DFT results

1. COS/hydroxylated α-Al<sub>2</sub>O<sub>3</sub>(0001), bridging OH density 15.3 nm⁻², molecular adsorption, coverage 0.73 nm⁻²: ωB97M-V//r²SCAN+rVV10 (remark: not checked against measurements) adsorption energy, negative when adsorption is favourable -0.37 eV
2. hydroxylated β-Ga2O3(010), with 5.8 terminal OH and 5.8 bridging OH per nm², reaction O-H* + MoO2Cl2 → O-MoO2Cl* + HCl (first ligand exchange), 1.37 nm² cell: r²SCAN+rVV10 (remark: not checked against measurements) precursor-state adsorption energy before reaction (negative = bound) -1.64 eV, net reaction energy including product desorption, from separated reactants to separated products -0.94 eV, reaction energy at the most stable site found, from separated reactants to separated products -1.22 eV, reaction energy from separated reactants to adsorbed products, before desorption -1.34 eV, energy required to desorb the gaseous product 0.41 eV
3. Au_2 on clean tetragonal W<sub>2</sub>N(001) (β-Mo<sub>2</sub>N structure), lowest-energy geometry found, no chemical reaction with the support: DFT (PBEsol) (remark: the same calculation in r2SCAN+rVV10 missed its lab check; the surface is metastable, as it has a lower form) energy gain per atom on clustering of isolated adatoms (positive if clustering is favorable) -0.64 eV, binding energy of one atom to the rest of the adsorbed cluster, relative to an isolated adatom (positive if bound) -1.27 eV, formation energy per metal atom (reference: bulk metal) 0.17 eV, binding energy per atom relative to free atoms (positive = bound) 3.56 eV
4. gas-phase reaction [In(SiH3)3]2 → 2 In(SiH3)3: a collision-limit estimate on ωB97M(2)//PBE0-D3(BJ) (remark: not checked against measurements) upper-bound log10 k(p→∞) at 200 °C, with k in s⁻¹ 11.3, upper-bound log10 k(p→∞) at 300 °C, with k in s⁻¹ 12.6
5. gas-phase dissociative ionization e⁻ + InBr3(NHMe2) → InBr2(NHMe2) + Br⁺ + 2 e⁻: ωB97M-V//ωB97X-D3(BJ) (remark: not checked against measurements) thermochemical reaction threshold ΔE(0 K) 15.19 eV
6. dissociation of adsorbed B2 into 2 B adatoms on the Si-terminated NiSi<sub>2</sub>(111) surface: harmonic transition-state theory on r²SCAN+rVV10//rev-vdW-DF2 (remark: the same calculation in rev-vdW-DF2 missed its lab check on barriers) log10 of the forward rate constant in s⁻¹ at 200 °C -7.0, log10 of the forward rate constant in s⁻¹ at 300 °C -3.5, log10 of the forward rate constant in s⁻¹ at 400 °C -1.0, log₁₀(k_−1/s⁻¹), reverse step, per site with θ = 1 for each reacting adsorbate, T = 300 °C 9.6
7. Si(001)–Al<sub>2</sub>O<sub>3</sub> interface, O atom (bonded to 1 Si at 1.60 Å and 1 Al at 1.76 Å with an angle of 175°; 3.3 Å from the defect's centre; 1.2 Å into the amorphous Al2O3 from the interface) at a Si dangling bond (backed by three Si) (charge +1; 1.0 Å into the Si from the interface) in a stack: HSE06 ΔSCF (remark: atoms' shifts narrowly missed their lab check; one small model of the interface) O 1s core-electron binding energy shift (ΔCEBE), zeroed at the interior average of the amorphous Al<sub>2</sub>O<sub>3</sub> film without the defect -0.62 eV
8. aqueous conversion of [VO2(H3PO4)(H2O)3]⁺ (distorted octahedral, singlet, ligand bound by 1 phosphoryl O, protonated at phosphoryl O ×3) to [VO2(H3PO4)(H2O)2]⁺ (trigonal bipyramidal, singlet, ligand bound by 1 phosphoryl O, protonated at phosphoryl O ×3), balanced by liquid water; ligand, in any protonation state: phosphate: r²SCAN-D4/SMD//B3LYP-D4 with no outer waters (remark: not checked against measurements) standard-state Gibbs free energy change (25 °C) 6.9 kJ mol⁻¹
9. nitrogen incorporated in place of oxygen in an amorphous InGaZnO<sub>4</sub> network quenched at 270 kelvin per picosecond, charge 0, with N bonded to Ga at 1.89 Å, Zn at 1.96 Å, Zn at 2.18 Å, In at 2.18 Å: r2SCAN meta-GGA (remark: a learned potential made the glass) Bader charge q<sub>Bader</sub> of that N -1.23 e
10. H_i in amorphous In<sub>2</sub>O<sub>3</sub>, N = 180 atoms, sample 4: r2SCAN meta-GGA (remark: a learned potential made the glass; not checked against measurements) mean energy over all O sites relative to the most stable form found, charge +1 0.93 eV, standard deviation of the energy distribution over all O sites, +1 charge state 0.37 eV
11. clean (-111)-oriented slab of monoclinic ZrO<sub>2</sub>, etch step *Zr + *OH + HCl(g) → *Zr-Cl + H2O(g) (HCl turning OH into H2O; once the site has reacted with 1 HCl), periodic surface cell, 1.33 nm² in area: HSE06-D3(BJ)//r²SCAN+rVV10 (remark: not checked against measurements) adsorption energy of the unreacted molecule (negative = exothermic) -0.50 eV, reaction energy from the separated reactants to the adsorbed products, before desorption -1.01 eV
12. Sn at the Σ5 (210)[001] symmetric tilt grain boundary in bcc Mo, most stable site, one solute atom per 0.89 nm²: r2SCAN meta-GGA r<sub>min</sub>(Sn–Mo) measured from the solute 2.88 angstrom, Sn solute charge from Bader analysis -0.24 e, Voronoi volume of the Sn solute 19.3 Å3
13. B1 ZrN, structure optimized with r2SCAN: r²SCAN+SOC ρ₀λ product (constant mean free path approximation) 6.73 ×10⁻¹⁶ Ω m²
14. a free-standing (001) film of 6 cation layers cut from monoclinic (P21/c) HfO2, with 1 × (O replaced by NH) on each face per 26 Å² cell: one-shot HSE06 on r²SCAN+rVV10 orbitals and geometries (remark: not checked against measurements) surface energy σ (mean of both faces, relative to the crystal and free NH3 and H2O at 0 K) 2.23 J/m2, total energy referenced to the monoclinic (P21/c) bulk crystal and isolated NH<sub>3</sub> and H<sub>2</sub>O at T = 0 K 611.2 meV per cation, energy per O-to-NH exchange on the clean film by reaction with NH<sub>3</sub> and loss of H<sub>2</sub>O (products minus reactants) 1.007 eV
15. CpH adsorbed on Si-terminated IrSi(011) (axes b < a < c): RPBE//rev-vdW-DF2 (remark: the same calculation in rev-vdW-DF2 missed its lab check) surface binding energy of the adsorbate, E<sub>b</sub> (negative if bound) -0.68 eV, E<sub>f</sub> (vs. CH<sub>4</sub>(g), H<sub>2</sub>(g)) 5.82 eV
16. a vacancy of Te in free-standing monolayer 2H-MoTe2: dielectric-dependent range-separated hybrid r²SCAN (remark: the defect holds the carrier little better than the perfect sheet does; such values missed their lab check) (2−/−) level relative to the valence band maximum 2.09 eV, (2−/−) level's depth below the conduction band minimum -0.19 eV, vacuum-referenced (-1/-2) charge transition level -3.31 eV
17. perovskite (SrTiO<sub>3</sub>)_8 cell with 1 O missing and Y occupying 2 of the Ti positions, most favorable arrangement found, cell and ions relaxed, space group P1, pseudo-cubic axes with a ≤ b ≤ c, monodomain fixed-strain response at 0 K: DFT-LDA (remark: the same calculation in r2SCAN+rVV10 missed its lab check; the cell is polar, so this may be a frozen ferroelectric's response; omits the quantum motion that keeps real SrTiO3 non-polar) isotropic average of the static dielectric tensor 33.6, a-axis static dielectric constant 42.3, ε<sub>b</sub>(0) 32.5, static permittivity parallel to the c axis 26.1
18. gas-phase dissociative electron attachment e⁻ + AlMeF2 → AlF2 + CH3⁻: B2GP-PLYP-D3(BJ)//ωB97X-D3(BJ) (remark: not checked against measurements) thermochemical reaction threshold ΔE(0 K) 3.60 eV
19. beta-Si3N4 (P63/m), Rh on Si's site, net spin 1 μB at charge -4 and 0 μB at charge -5: r2SCAN meta-GGA (remark: an unsure charge correction; this method missed its lab check) (5−/4−) level relative to the valence band maximum 4.89 eV, (5−/4−) level's depth below the conduction band minimum 0.10 eV
20. zinc-blende SiGe, defect pair of a Si vacancy defect and a B dopant on a Si site, an ordered alloy, charge 0, spin 1/2, about Cs symmetry, nucleus: Si with 4 Ge at 2.40 to 2.41 Å, 6.11 Å from the atom with the most spin, mean of 2 alike: HSE06 hybrid DFT (remark: the isotropic part lacks core polarization) ²⁹Si HFC A<sub>xx</sub> (principal value of smallest magnitude) -8.46 MHz, ²⁹Si principal hyperfine coupling constant (intermediate in magnitude) -8.90 MHz, largest-magnitude principal value of the ²⁹Si hyperfine tensor -15.8 MHz
21. gas-phase reaction ZnH(hmds) → Zn + SiMe3(NHSiMe3), hmds: bis(trimethylsilyl)amido: ωB97M(2)//PBE0-D3(BJ) (remark: not checked against measurements) enthalpy change of the reaction at 298 K 38.0 kJ mol⁻¹
22. aluminum self-interstitial diffusion along a symmetrical Σ5 (310)/[001] tilt boundary in CsCl-structured NiAl: r2SCAN meta-GGA (remark: not checked against measurements; a path might leave an antisite behind; may depend on the cell's width; the defect's lowest form includes an antisite, and might come apart) lowest-direction migration energy relative to bulk 0.82 eV, migration barrier in the easiest direction minus the bulk's, plus the segregation energy -3.71 eV
23. gas-phase dissociative electron attachment e⁻ + Si(OMe)4 → Si(OMe)3⁻ + OCH3: CCSD(T)//ωB97X-D3(BJ) (remark: not checked against measurements) thermochemical reaction threshold ΔE(0 K) 3.99 eV
24. zinc-blende GaP (F-43m), interstitial As, in the lowest form on its migration path: HSE06 hybrid DFT (remark: a rival form or path lies close; not checked against measurements) relaxation volume at charge -1, Fermi level at the top of the valence band 27.0 Å3, charge-state -1 relaxation volume, Fermi level pinned to the conduction band edge 30.2 Å3